orthorhombic GaAl<sub>2</sub>P<sub>2</sub>Sb [Imm2, orthorhombic] / PBEsol / formation enthalpy -0.34 eV atom⁻¹
rhombohedral Be<sub>3</sub>CdS<sub>2</sub>Se<sub>2</sub> [R3m, rhombohedral] / HSE06 (remark: doubtful: it includes the strain energy of another functional's geometry) / formation enthalpy -0.85 eV atom⁻¹
hexagonal ZrTa<sub>2</sub>SiC<sub>2</sub> [P6<sub>3</sub>mc, hexagonal] / r2SCAN / formation enthalpy -0.75 eV atom⁻¹
GaAlS3 [Cc] / PBEsol / formation enthalpy -0.88 eV atom⁻¹
orthorhombic TaNb<sub>2</sub>Hg<sub>6</sub>In<sub>3</sub> [Cmmm, orthorhombic] / PBEsol / formation enthalpy 0.19 eV atom⁻¹
HfTiW4 [F-43m] / MS1 / formation enthalpy -0.08 eV atom⁻¹
hexagonal KBC [P6<sub>3</sub>/mmc, hexagonal] / RPA@r2SCAN / formation enthalpy 0.14 eV atom⁻¹
tetragonal AlP [P4<sub>2</sub>/mnm, tetragonal] / MS2 (remark: doubtful: it includes the strain energy of another functional's geometry) / formation enthalpy -0.69 eV atom⁻¹; vs experimental value: AlP (zinc blende, F-43m): formation enthalpy -167 kJ/mol, or -0.865 eV/atom (298 K)
orthorhombic SnSiO<sub>4</sub> [Pmmm, orthorhombic] / PBEsol / formation enthalpy -2.02 eV atom⁻¹
tetragonal AgRbK<sub>2</sub>OI<sub>2</sub> [I4mm, tetragonal] / PBEsol / formation enthalpy -1.12 eV atom⁻¹
Pb3GeO4 [I4mm] / HSE06 / formation enthalpy -1.04 eV atom⁻¹
MgAg2GeS4 [I-4] / BEEF-vdW / formation enthalpy -0.61 eV atom⁻¹
trigonal InSnSe<sub>3</sub> [P-31m, trigonal] / r2SCAN+D3(BJ) / formation enthalpy -0.48 eV atom⁻¹
rhombohedral ScAlO<sub>3</sub> [R3c, rhombohedral] / r2SCAN+D3(BJ) / formation enthalpy -3.59 eV atom⁻¹
tetragonal Ta<sub>3</sub>Mo<sub>5</sub> [P4mm, tetragonal] / AM05 (remark: doubtful: it includes the strain energy of another functional's geometry) / formation enthalpy -0.12 eV atom⁻¹
antifluorite K<sub>2</sub>S / PBEsol / formation enthalpy -1.09 eV atom⁻¹; vs experimental value: formation enthalpy -380.7 kJ/mol, or -1.315 eV/atom (298 K)
trigonal Li<sub>3</sub>Nb<sub>2</sub>BiO<sub>9</sub> [P-3m1, trigonal] / HSE06 / formation enthalpy -1.97 eV atom⁻¹
trigonal HfTiOS [P-3m1, trigonal] / r2SCAN / formation enthalpy -1.89 eV atom⁻¹
monoclinic BaIn<sub>2</sub>Te<sub>2</sub>Se<sub>2</sub> [C2, monoclinic] / r2SCAN+SOC / formation enthalpy -1.09 eV atom⁻¹
tetragonal Ti<sub>4</sub>CrC<sub>4</sub> [I4/m, tetragonal] / PET-OMat-S (machine-learned potential) / formation enthalpy -0.72 eV atom⁻¹
trigonal WMoSi<sub>2</sub>C<sub>4</sub> [P3m1, trigonal] / WC (remark: doubtful: it includes the strain energy of another functional's geometry) / formation enthalpy 0.17 eV atom⁻¹
tetragonal HfTiMoNi [P4mm, tetragonal] / RPA@r2SCAN / formation enthalpy -0.22 eV atom⁻¹
tetragonal NiPtAu<sub>8</sub> [P4/m, tetragonal] / PBEsol / formation enthalpy 0.04 eV atom⁻¹
triclinic K2SeSO5 [P1, no. 1] / PBEsol / formation enthalpy -1.46 eV atom⁻¹
rhombohedral SiGe<sub>3</sub> [R-3m, rhombohedral] / SOGGA / formation enthalpy 0.01 eV atom⁻¹
tetragonal Ta<sub>2</sub>MnFeRu<sub>4</sub> [I4/mmm, tetragonal] / PET-OMat-S (machine-learned potential) / formation enthalpy -0.20 eV atom⁻¹
cubic Ni<sub>3</sub>AuIn<sub>8</sub> [Pm-3m, cubic] / PBEsol / formation enthalpy -0.17 eV atom⁻¹
AlSb [F-43m] / PBEsol / formation enthalpy -0.11 eV atom⁻¹; vs experimental value: formation enthalpy -50.4 kJ/mol (298 K)
Ga5N2As2Sb [R3m] / PET-OMAD-S (machine-learned potential) / formation enthalpy -0.02 eV atom⁻¹
MgZn2WAs4 [I-42m] / HSE06 / formation enthalpy -0.04 eV atom⁻¹
orthorhombic Mn<sub>2</sub>InB<sub>2</sub> [Cmmm, orthorhombic] / HSE06 / formation enthalpy 0.51 eV atom⁻¹
Pt4CuAgGa2 [Cmmm] / PET-OMat-S (machine-learned potential) / formation enthalpy -0.39 eV atom⁻¹